When the HfCaO2F2(11-20) surface (R3m, no. 160) (7.3 Å thick film) is calculated with DFT (LDA), the ionization potential is 6.35 eV.